According to transition-state theory on r2SCAN+rVV10, the reaction ZrCl4 → ZrCl3* + Cl* (dissociative adsorption) on bare α-quartz SiO2(0001), closed by siloxane bridges (1.44 nm² cell) (remark: this method missed its lab check on barriers; may be largely strain) has a log10 k for the surface reaction of the adsorbed reactant (k in s⁻¹, 300 °C) of -22.3 and a log10 k for the surface reaction of the adsorbed reactant (k in s⁻¹, 400 °C) of -17.2.